Computed values

| Compound | Symmetry | System | Functional | Remark | Result |
|---|---|---|---|---|---|
| the reaction CHNC(CH3)NC* → CNC(CH3)NC* + H* on Ru(10-15) | - | - | rev-vdW-DF2 | not checked against measurements | reaction energy (each species adsorbed separately) -0.46 eV |
| WNi4 | I4/m | r2SCAN structure | r²SCAN + Boltzmann transport with a constant mean free path | this method missed its lab check | ordinary weak-field Hall coefficient at 295 K (negative if electron-like) (field along a) 0.737 ×10⁻¹⁰ m³/C; ordinary weak-field Hall coefficient at 295 K (negative if electron-like) (field along c) 1.60 ×10⁻¹⁰ m³/C; ordinary weak-field Hall coefficient at 295 K (negative if electron-like) (averaged over directions) 1.02 ×10⁻¹⁰ m³/C |
| GaN (wurtzite) | - | no applied stress or strain | HSE06 | - | static permittivity perpendicular to c (at fixed strain) 9.26; static permittivity along c (at fixed strain) 10.28 |
| InGaZnO4 | P2/m | Sn on Ga's site next to interstitial F, with its cations ordered, in its lowest form at each charge | r2SCAN | not checked against measurements | relaxation volume (charge 0) 14.1 Å³; slope of the formation energy with tensile biaxial strain in the (001) plane (charge 0) -192 meV/%; slope of the formation energy with tensile strain under uniaxial stress along [100] (charge 0) -56 meV/% |
| w-Al0.75Sc0.25N:(Hf,C) with Hf substituting 2.08% of cations and C substituting 2.08% of anions | - | unstressed single-domain crystal, disorder represented by a single Al35Sc12HfCN47 quasirandom cell | PBEsol | not checked against measurements | elastic constant C11 309 GPa; elastic constant C12 148 GPa; elastic constant C13 129 GPa; elastic constant C33 210 GPa; elastic constant C44 99 GPa |
| alpha-quartz SiO2 | P3221 | C on Si's site next to interstitial O, charge -1, spin 1/2, about C1 symmetry, nucleus: Si with 5 O at 1.64 to 1.84 Å, 1.64 Å from the atom with the most spin | r²SCAN on HSE06 geometries | this charge is never the stable one | net spin on the atom (in its Voronoi cell) -0.018 electrons |
| gaseous SeCl(NH2) | - | name: amidochloroselenium | ωB97X-D3(BJ) | - | Hirshfeld charge on the Se atom 0.15 e; Hirshfeld charge on the Cl atom -0.17 e; Hirshfeld charge on the amido ligand 0.02 e |
| amorphous In-Ga-Zn oxide (In:Ga:Zn = 1:2:1) | - | In atom (bonded to 5 O; to 6 O without the defect; 2.40 Å from the defect) at an O vacancy holding one H (charge -1; as H on metal; the missing O was bonded to 3 In and 1 Ga; nearest metals Ga at 2.3 Å, In at 2.3 Å, In at 2.4 Å, In at 2.5 Å and Zn at 3.1 Å) | LAK on r²SCAN geometries | such values missed their lab check, which had only other elements; a learned potential made the glass; it may ionize in a larger cell; metals trap two of the electrons, and in HSE06 such forms are almost never as stable as charge +1; includes a lasting rearrangement of the glass | quadrupole coupling C_Q of ¹¹⁵In 290 MHz |
| otherwise H-saturated Si(001)(2×1) | - | reaction Ge2H6(g) → GeH3* + GeH3* (dissociative adsorption; GeH3 goes to the Ge atom and GeH3 to the Si atom) at neighbouring atoms of two dimers in one row (bare Si and bare Ge), 2.36 nm² simulation cell | transition-state theory on HSE06-D3(BJ)//r²SCAN+rVV10 | r2SCAN+rVV10 missed its lab check on barriers | log10 of the rate constant of crossing the barrier in s⁻¹ (from the adsorbed state, 800 °C) 9.5; log10 of the rate constant of crossing the barrier in s⁻¹ (from the adsorbed state, 1000 °C) 9.9 |
| Rh2Si | Pnma | geometry optimized at the r²SCAN level, axis convention b < a < c | PBEsol + Boltzmann transport with a constant mean free path | not checked against measurements | transverse orbital magnetoresistance Δρ/ρ (averaged over three axes, with field times mean free path at 100 T nm) 3.0 %; transverse orbital magnetoresistance Δρ/ρ (averaged over three axes, with field times mean free path at 1000 T nm) 68 %; longitudinal orbital magnetoresistance Δρ/ρ (averaged over three axes, with field times mean free path at 100 T nm) 1.3 %; longitudinal orbital magnetoresistance Δρ/ρ (averaged over three axes, with field times mean free path at 1000 T nm) 23 % |
| the aqueous equilibrium [TiO(C2H2O4)(H2O)4]²⁺ ⇌ [Ti(C2O4)(OH)(H2O)3]⁺ + H2O + H⁺ | - | ligand, in any protonation state: oxalate | PBE0-D3(BJ)/SMD//B3LYP-D4 with 12 explicit outer waters | the same calculation in ωB97M-V/SMD missed its lab check; the method's mean absolute error on like measurements is 2.2 log units; a structure keeps a stray imaginary mode | pKa at 25 °C -6.7 |
| cyclo[CH2CH2CH2CH2CH2CH] adsorbed on Al-terminated RuAl(100) | - | - | RPBE//rev-vdW-DF2 | the same calculation in rev-vdW-DF2 missed its lab check | formation energy (against CH4(g) and H2(g)) 5.26 eV |